Calculated properties

Y2ScNi9 (R-3m); r2SCAN; saturation magnetisation μ_0M_s: 0.15 T; P(E<sub>F</sub>): -34 %
Tc(HF2)F4 (P-1); r2SCAN+rVV10; saturation magnetisation μ_0M_s: 0.25 T